Calculated properties

- L12 PdCu3, +1.5% uniaxial strain parallel to [110]: HSE06 theoretical band gap 0.00 eV; vs measured: unstrained PdCu3 (Fm-3m): band gap 0 eV (a metal, no gap)
- ordered Cd0.75Zn0.25Se0.625Te0.375 (P3m1): HSE06 theoretical band gap 0.92 eV
- Hf3ScBi2As2 (P3m1): HSE06 theoretical band gap 0.00 eV
- ZnHgS2 (P21/m): HSEsol theoretical band gap 1.66 eV
- Mo2In2C (P6_3/mmc): BEEF-vdW theoretical band gap 0.00 eV
- TeAsCl (C2/m): B1WC theoretical band gap 0.82 eV
- SrAu2Ga2 (P4/nmm), at p = 2 GPa: HSE06 theoretical band gap 0.00 eV
- Ti4CoCu8Al3 (P4/mmm), -0.8% (001) biaxial strain: HISS theoretical band gap 0.00 eV